Simulation summary

We ran rVV10 on a substitutional Cr impurity at the Mo site (CrMo) (next to 4 S and 2 Se) in Mo₃S₅Se₅Ta₂ (P1) (site fraction 1/6) and found that its density of states N(E) averaged over approximately EF ± 0.4 eV is 0.446 states/eV per atom.

We ran rVV10 on a neutral vacant Pt site (VPt) (next to 6 Se) in Pt₃Se₄ (R3̄m) (supercell size: 28 atoms) and found that its density of states N(E) averaged over approximately EF ± 0.4 eV is 0.509 states/eV per atom.

When a neutral As-on-Ge antisite defect (AsGe) in As₃Ge₂SeY₆ (P1̄) (supercell size: 36 atoms) is calculated with DFT-HSE06, the density of states N(E) averaged over approximately EF ± 0.4 eV is 0.234 states/eV per atom.

We ran r2SCAN+SOC on PdPt5Ge3 (Amm2) and found that its density of states N(E) averaged over approximately EF ± 0.4 eV is 0.237 states/eV per atom.

We ran DFT-PBEsol on a neutral vacant vanadium site (Va_V) (next to 6 Cr, 2 Ru and 6 V) in Cr₃RuV₄ (Pmmm) (supercell size: 32 atoms) and found that its density of states N(E) averaged over approximately EF ± 0.4 eV is 0.839 states/eV per atom.

We ran DFT-HSE06 on Ir substituting for W in W2B (I4/mcm) (1 in 16) and found that its density of states N(E) averaged over approximately EF ± 0.4 eV is 0.359 states/eV per atom.

We ran r2SCAN+rVV10 on a substitutional Hf impurity at the Zr site (HfZr) (site 2 of 2) in CrSe₆Zr₃ (R3̄) (site fraction 1/9) and found that its density of states N(E) averaged over approximately EF ± 0.4 eV is 0.430 states/eV per atom, its near-EF spin polarization is 7.37 %, its net spin magnetic moment per cell is 12.61 μ_B and its maximum local spin moment is 3.758 μ_B.

We ran SCAN+rVV10 on Pt12PdIn3 (P4/mmm) and found that its density of states N(E) averaged over approximately EF ± 0.4 eV is 0.788 states/eV per atom.

When Pb substituting for Sb in Y8Sb3PTe4 (R-3m) (1 in 6) is calculated with DFT-PBEsol, the density of states N(E) averaged over approximately EF ± 0.4 eV is 0.376 states/eV per atom.

When neutral interstitial In (Inᵢ) in Ag₃Ga₄InSr₂ (P4̄m2) (supercell size: 30 atoms) is calculated with DFT-r2SCAN, the density of states N(E) averaged over approximately EF ± 0.4 eV is 0.372 states/eV per atom.

When HfMn₃NbTi (I4/mmm) is calculated with revTPSS, the density of states N(E) averaged over approximately EF ± 0.4 eV is 0.851 states/eV per atom, the near-EF spin polarization is -38.28 % and the maximum local spin moment is 1.718 μ_B.

When a substitutional Bi impurity at the Se site (BiSe) (site 4 of 4) in Pt₃SSe₄Te (P3m1) (site fraction 1/16) is calculated with HSE06+D3(BJ), the density of states N(E) averaged over approximately EF ± 0.4 eV is 0.170 states/eV per atom.

When Ag₅Al₃ (R3m) is calculated with DFT (LDA) (remark: doubtful), the density of states N(E) averaged over approximately EF ± 0.4 eV is 0.282 states/eV per atom.

When a neutral Sb-on-Ca antisite defect (SbCa) (3-fold site) in Ca₅P₂Sb (I4/mcm) (supercell size: 32 atoms) is calculated with DFT-HSE06, the density of states N(E) averaged over approximately EF ± 0.4 eV is 0.186 states/eV per atom.

We ran DFT-PBEsol on Sc3CoPd2 (P4/mmm) and found that its density of states N(E) averaged over approximately EF ± 0.4 eV is 0.647 states/eV per atom, its near-EF spin polarization is 1.99 % and its maximum local spin moment is 0.617 μ_B.

When Br₂CoO₂Sr₂ (I4/mmm) is calculated with HSE06+D3(BJ), the density of states N(E) averaged over approximately EF ± 0.4 eV is 0.000 states/eV per atom and the maximum local spin moment is 2.635 μ_B.

When a substitutional Zn impurity at the Mg site (ZnMg) (10-fold site) in Al₃BaMg₉ (C2/m) (site fraction 1/36) is calculated with HSEsol, the density of states N(E) averaged over approximately EF ± 0.4 eV is 0.354 states/eV per atom.

We ran AM05 on a substitutional Sb impurity at the Ge site (SbGe) in Au₂CaGe₂ (I4/mmm) (site fraction 1/10) and found that its density of states N(E) averaged over approximately EF ± 0.4 eV is 0.302 states/eV per atom.

We ran TM on Ir₂Ru (Immm) and found that its density of states N(E) averaged over approximately EF ± 0.4 eV is 0.906 states/eV per atom.

We ran SG4 on AlCa₂GaIr₂ (C2/c) and found that its density of states N(E) averaged over approximately EF ± 0.4 eV is 0.408 states/eV per atom.

When TaNi2 (Fmmm) is calculated with optPBE-vdW, the density of states N(E) averaged over approximately EF ± 0.4 eV is 0.508 states/eV per atom.

We ran HISS on a substitutional Pb impurity at the As site (PbAs) in AsAuBi₂ (R3m) (site fraction 1/7) and found that its density of states N(E) averaged over approximately EF ± 0.4 eV is 0.372 states/eV per atom.

We ran DFT-r2SCAN on CaMgYZn (F4̄3m) and found that its density of states N(E) averaged over approximately EF ± 0.4 eV is 0.660 states/eV per atom.

When a substitutional Hg impurity at the Al site (HgAl) (site 1 of 3) in Al₄La₂MgZn₃ (C222) (site fraction 1/12) is calculated with mTASK, the density of states N(E) averaged over approximately EF ± 0.4 eV is 0.284 states/eV per atom.